Relaxed structures from a DFT study of a neutral As atom on Ge's site in clean Ge(001)-2×1

They can include metastable forms and reference structures, such as a clean host or a free molecule. Learned potentials proposed many of the starting structures, and made any amorphous part.

A slab (AsGe111H16), relaxed in r2SCAN+rVV10 with the first 32 atoms held:
128
Lattice="11.3144 0 0 0 11.3144 0 0 0 32.5" pbc="T T F"
H 3.415 0.586 6
H 9.072 0.586 6
H 5.071 2.242 6
H 10.728 2.242 6
H 0.586 3.415 6
H 6.244 3.415 6
H 2.242 5.071 6
H 7.899 5.071 6
H 3.415 6.244 6
H 9.072 6.244 6
H 5.071 7.899 6
H 10.728 7.899 6
H 0.586 9.072 6
H 6.244 9.072 6
H 2.242 10.728 6
H 7.899 10.728 6
Ge 4.243 1.414 7
Ge 9.9 1.414 7
Ge 1.414 4.243 7
Ge 7.072 4.243 7
Ge 4.243 7.072 7
Ge 9.9 7.072 7
Ge 1.414 9.9 7
Ge 7.072 9.9 7
Ge 0 0 8.414
Ge 5.657 0 8.414
Ge 2.829 2.829 8.414
Ge 8.486 2.829 8.414
Ge 0 5.657 8.414
Ge 5.657 5.657 8.414
Ge 2.829 8.486 8.414
Ge 8.486 8.486 8.414
Ge 1.414 1.414 9.818
Ge 7.072 1.414 9.824
Ge 4.243 4.243 9.824
Ge 9.9 4.243 9.818
Ge 1.414 7.072 9.824
Ge 7.071 7.071 9.818
Ge 4.243 9.9 9.818
Ge 9.9 9.9 9.824
Ge 2.829 0 11.226
Ge 8.486 0 11.238
Ge 0 2.829 11.226
Ge 5.657 2.829 11.238
Ge 2.829 5.657 11.238
Ge 8.486 5.657 11.226
Ge 0 8.486 11.238
Ge 5.657 8.485 11.226
Ge 4.238 1.41 12.644
Ge 9.906 1.419 12.644
Ge 1.409 4.238 12.644
Ge 7.076 4.248 12.645
Ge 4.247 7.076 12.644
Ge 9.895 7.066 12.643
Ge 1.419 9.906 12.645
Ge 7.067 9.895 12.644
Ge 0.004 0.005 14.058
Ge 2.819 2.82 14.057
Ge 8.495 2.837 14.057
Ge 5.662 5.662 14.057
Ge 11.309 5.653 14.055
Ge 2.838 8.496 14.057
Ge 8.477 8.476 14.056
Ge 5.653 11.31 14.056
Ge 7.075 1.415 15.449
Ge 4.24 4.24 15.449
Ge 1.415 7.075 15.447
Ge 9.897 9.896 15.449
Ge 1.413 1.412 15.492
Ge 9.903 4.246 15.49
Ge 7.068 7.07 15.491
Ge 4.246 9.904 15.491
Ge 2.829 0 16.916
Ge 0.001 2.83 16.912
Ge 5.656 2.825 16.852
Ge 2.829 5.66 16.85
Ge 8.486 5.658 16.911
Ge 0.001 8.487 16.854
Ge 5.658 8.489 16.914
Ge 8.486 11.311 16.854
Ge 4.267 1.435 18.301
Ge 9.882 1.387 18.294
Ge 7.05 4.217 18.292
Ge 1.439 4.267 18.293
Ge 4.216 7.057 18.294
Ge 9.919 7.096 18.295
Ge 1.394 9.877 18.3
Ge 7.095 9.922 18.305
Ge 5.673 0.015 19.721
Ge 8.441 2.777 19.704
Ge 2.87 2.871 19.71
Ge 5.634 5.639 19.695
Ge 0.023 5.684 19.702
Ge 2.784 8.444 19.722
Ge 8.534 8.531 19.721
Ge 11.298 11.295 19.714
Ge 1.434 1.428 21.039
Ge 9.907 4.207 21.01
Ge 7.066 7.088 21.027
Ge 4.221 9.888 21.055
Ge 7.076 1.385 21.223
Ge 4.245 4.281 21.204
Ge 1.39 7.06 21.22
Ge 9.92 9.92 21.227
Ge 2.837 0.02 22.438
Ge 0.007 2.829 22.423
Ge 8.545 5.688 22.357
Ge 5.661 8.484 22.437
Ge 5.623 2.809 22.629
Ge 2.807 5.652 22.669
Ge 0.008 8.498 22.679
Ge 8.495 11.306 22.692
As 7.197 4.299 23.911
Ge 9.874 1.571 24.004
Ge 1.45 4.084 24.015
Ge 9.774 7.083 24.008
Ge 4.154 7.234 24.003
Ge 7.097 9.75 24.026
Ge 1.56 9.897 24.028
Ge 4.101 1.454 24.056
Ge 6.327 6.445 24.704
Ge 0.701 0.726 24.774
Ge 10.638 4.955 24.755
Ge 4.962 10.617 24.767
Ge 2.377 2.397 25.644
Ge 8.903 3.309 25.581
Ge 8.061 8.016 25.615
Ge 3.275 8.957 25.63

A slab (AsGe111H16, net moment 1 μB), relaxed in r2SCAN+rVV10 with the first 32 atoms held:
128
Lattice="11.3144 0 0 0 11.3144 0 0 0 32.5" pbc="T T F"
H 3.415 0.586 6
H 9.072 0.586 6
H 5.071 2.242 6
H 10.728 2.242 6
H 0.586 3.415 6
H 6.244 3.415 6
H 2.242 5.071 6
H 7.899 5.071 6
H 3.415 6.244 6
H 9.072 6.244 6
H 5.071 7.899 6
H 10.728 7.899 6
H 0.586 9.072 6
H 6.244 9.072 6
H 2.242 10.728 6
H 7.899 10.728 6
Ge 4.243 1.414 7
Ge 9.9 1.414 7
Ge 1.414 4.243 7
Ge 7.072 4.243 7
Ge 4.243 7.072 7
Ge 9.9 7.072 7
Ge 1.414 9.9 7
Ge 7.072 9.9 7
Ge 0 0 8.414
Ge 5.657 0 8.414
Ge 2.829 2.829 8.414
Ge 8.486 2.829 8.414
Ge 0 5.657 8.414
Ge 5.657 5.657 8.414
Ge 2.829 8.486 8.414
Ge 8.486 8.486 8.414
Ge 1.414 1.414 9.817
Ge 7.072 1.414 9.825
Ge 4.243 4.243 9.825
Ge 9.9 4.243 9.818
Ge 1.414 7.071 9.825
Ge 7.071 7.072 9.817
Ge 4.243 9.9 9.818
Ge 9.901 9.9 9.824
Ge 2.828 0.001 11.226
Ge 8.486 0 11.238
Ge 0 2.828 11.225
Ge 5.657 2.829 11.238
Ge 2.829 5.657 11.239
Ge 8.485 5.658 11.225
Ge 0 8.486 11.239
Ge 5.657 8.485 11.225
Ge 4.237 1.41 12.644
Ge 9.906 1.419 12.644
Ge 1.409 4.237 12.644
Ge 7.077 4.249 12.645
Ge 4.249 7.077 12.645
Ge 9.894 7.066 12.644
Ge 1.419 9.906 12.645
Ge 7.067 9.894 12.643
Ge 0.006 0.007 14.059
Ge 2.82 2.82 14.058
Ge 8.495 2.837 14.056
Ge 11.306 5.649 14.055
Ge 5.664 5.664 14.059
Ge 2.838 8.496 14.056
Ge 8.477 8.478 14.057
Ge 5.651 11.307 14.054
Ge 7.072 1.416 15.443
Ge 4.24 4.243 15.449
Ge 1.413 7.073 15.44
Ge 9.898 9.899 15.45
Ge 1.415 1.412 15.494
Ge 9.901 4.243 15.493
Ge 7.071 7.071 15.495
Ge 4.246 9.903 15.493
Ge 5.657 2.826 16.848
Ge 2.825 5.663 16.848
Ge 0.002 8.482 16.848
Ge 8.482 0.003 16.851
Ge 0.004 2.83 16.917
Ge 8.487 5.657 16.917
Ge 5.656 8.486 16.918
Ge 2.828 11.311 16.918
Ge 4.265 1.44 18.298
Ge 9.882 1.388 18.295
Ge 7.042 4.222 18.294
Ge 1.44 4.274 18.298
Ge 4.208 7.055 18.297
Ge 9.931 7.091 18.297
Ge 1.396 9.864 18.297
Ge 7.096 9.924 18.3
Ge 5.67 0.018 19.716
Ge 8.452 2.796 19.702
Ge 2.869 2.874 19.711
Ge 5.613 5.631 19.7
Ge 0.041 5.694 19.721
Ge 2.781 8.439 19.733
Ge 8.535 8.524 19.708
Ge 11.288 11.27 19.702
Ge 1.414 1.418 21.006
Ge 9.896 4.239 21.026
Ge 7.047 7.098 21.002
Ge 4.228 9.886 21.055
Ge 7.084 1.4 21.201
Ge 4.224 4.287 21.233
Ge 9.931 9.888 21.228
Ge 1.413 7.058 21.261
Ge 2.832 0.035 22.423
Ge 0.048 2.865 22.405
Ge 8.548 5.767 22.364
Ge 5.645 8.466 22.44
Ge 5.629 2.796 22.621
Ge 8.451 11.26 22.648
Ge 2.811 5.647 22.749
Ge 11.3 8.461 22.72
As 7.141 4.384 23.895
Ge 9.969 1.399 23.964
Ge 4.283 7.179 24.024
Ge 7.128 9.692 24.035
Ge 1.597 9.848 24.02
Ge 4.105 1.45 24.058
Ge 1.339 4.135 24.066
Ge 9.779 7.031 24.075
Ge 9.353 3.627 24.737
Ge 0.828 0.7 24.839
Ge 4.987 10.595 24.77
Ge 6.275 6.315 25.255
Ge 10.941 5.315 25.513
Ge 2.416 2.472 25.639
Ge 3.321 8.911 25.584
Ge 8.144 8.071 25.683
